Computed values

1. TaSi5C3Ge3 (Pm): WC (remark: doubtful: it includes the strain energy of another functional's geometry) ΔE_f 0.28 eV atom⁻¹
2. Pt2SSe3 (P-1): SevenNet-0 (machine-learned potential) (remark: doubtful: it includes the strain energy of another functional's geometry) E − E(Pm ordering) -0.944 meV per atom
3. Cu5Ag2Co (P3m1, trigonal), -0.75% strain applied along the [1-100] axis: WC volume 12.8 Å3/atom
4. Fe3Mn (C2/m, monoclinic), +3% strain applied along the [001] axis: RPBE D(E) averaged from about 0.4 eV below to about 0.4 eV above E_F 1.122 states/eV per atom, highest spin moment of any atom 2.140 μB
5. NiRuFe2 (R-3m, rhombohedral), at the lattice parameters of Fe2CoNi: DFT-PBEsol average Fermi velocity 2.859 10⁵ m/s, highest spin moment of any atom 1.654 μB
6. Ir4InCuO8 (F-43m, cubic), -1.2% strain applied along the [110] axis: MACE-MPA-0 (machine-learned potential) strain-induced change in total energy 0.181 meV per atom, applied uniaxial stress (σ > 0 for tension) -0.359 GPa
7. GaBN2 (P-62m, hexagonal): rev-vdW-DF2 volume 11.5 Å3/atom
8. V2ZrNbSi4 (Pmm2, orthorhombic): TPSS (remark: doubtful: it includes the strain energy of another functional's geometry) ΔE_f -0.38 eV atom⁻¹
9. Cu3Ni4Co3 (P3m1, trigonal), (0001) biaxial strain, ε = -2%: DFT-r2SCAN volume 10.5 Å3/atom
10. W2Hf (Fd-3m, cubic), at the lattice parameters of HfV2: SCAN D(E) averaged from about 0.2 eV below to about 0.2 eV above E_F 0.394 states/eV per atom
11. Al7Pt3MoW (P312, trigonal), (11-20) biaxial strain, ε = -1.5%: PET-OMat-S (machine-learned potential) volume 15.1 Å3/atom
12. calcite calcium carbonate: PW91 electron band mass 1.89 mₑ
13. Sn8AuSb (C222, orthorhombic), (001) biaxial strain, ε = -2.4%: DFT-PBE (remark: doubtful: the k-mesh, or the interpolation on it, may be too coarse) D(E) averaged from about 0.2 eV below to about 0.2 eV above E_F 0.518 states/eV per atom
14. ordered Ta0.5Nb0.5N (Pmm2, orthorhombic), biaxially strained by +3% in the (001) plane, cell otherwise fixed: PET-OMat-S (machine-learned potential) strain-induced change in total energy 47.80 meV per atom, half-trace of the in-plane stress tensor (compression negative) 21.50 GPa
15. ZrSnTe4, sheet: PW91+SOC D(E) averaged from about 0.2 eV below to about 0.2 eV above E_F 0.350 states/eV per atom
16. AuNi7 (Fm-3m, cubic), at the lattice parameters of CuNi7: DFT-r2SCAN D(E) averaged from about 0.2 eV below to about 0.2 eV above E_F 1.277 states/eV per atom, spin polarization around the Fermi energy -80.36 %, Hill shear modulus 112.8 GPa, VRH-averaged elastic modulus E 300.6 GPa, C11 394.6 GPa, C12 252.2 GPa
17. nickel monosilicide (Pmmn, orthorhombic), (100) biaxial strain, ε = +1.2%: DFT-PBEsol D(E) averaged from about 0.2 eV below to about 0.2 eV above E_F 0.271 states/eV per atom, average Fermi velocity 5.737 10⁵ m/s, strain-induced change in total energy 1.972 meV per atom, half-trace of the in-plane stress tensor (compression negative) 2.211 GPa
18. PZO (P4mm, tetragonal): SCAN (remark: doubtful: it includes the strain energy of another functional's geometry) energy relative to the I4/m phase -55.14 meV per atom
19. PdCo2Si6 (P-3m1, trigonal): MS2 computed VBM–CBM gap 0.00 eV
20. Cd2Hg2STe3 (Pm), +2.4% biaxial strain in the (100) plane, other dimensions held: PW91 strain-induced change in total energy 10.23 meV per atom, half-trace of the in-plane stress tensor (compression negative) 1.924 GPa
21. Al2Ba3Si2 (Immm, orthorhombic), biaxially strained by +3% in the (010) plane, cell otherwise fixed: DFT-PBEsol (remark: doubtful) strain-induced change in total energy 14.21 meV per atom
22. NbBiLi2O6 (R3, rhombohedral): MACE-MPA-0 (machine-learned potential) ΔE_f -1.96 eV atom⁻¹
23. Cu3PAs (P-6m2), at 4 GPa: DFT-PBEsol ΔV/V_0 -3.656 %
24. Ga6N5As (Cm, monoclinic): LAK D(E) averaged from about 0.4 eV below to about 0.4 eV above E_F 0.033 states/eV per atom
25. HfTiSi2 (Cmmm): PET-OMAD-S (machine-learned potential) volume 15.7 Å3/atom
26. o-lithium manganese(III) oxide, (010) biaxial strain, ε = +1.5%: DFT-PBEsol magnetic moment 0.00 Bohr magnetons per atom
27. Mg (Fm-3m): DFT-PBE Debye temperature from elastic wave velocities 356.5 K; vs measured: Mg (P63/mmc): Debye temperature = 400 K (low-temperature value)
28. AlCdS2F (P4/mmm, tetragonal), at the lattice parameters of PbAlS2F: PET-MAD-S 1.6 (machine-learned potential) C44 27.81 GPa
29. Cd4SeTe3 (R3m): Stillinger-Weber (force field) volume 32.3 Å3/atom
30. tricobalt tellurate (R3, rhombohedral): DFT-PBEsol (remark: not the ground state) ΔE_f -0.80 eV atom⁻¹
31. VTiO4 (I-4m2, tetragonal), 4 GPa: DFT (LDA) computed VBM–CBM gap 0.00 eV
32. C5Si3 (P3m1, trigonal): GFN1-xTB (tight binding) volume 10.0 Å3/atom